First-principles data

[revPBE] Cu₃TaSe₃S (space group R3m): formation enthalpy = -0.53 eV atom⁻¹
[PBE+D3] Cu₃BiP₂Cl₂ (space group Fmm2): calculated smallest direct gap = 0.345 eV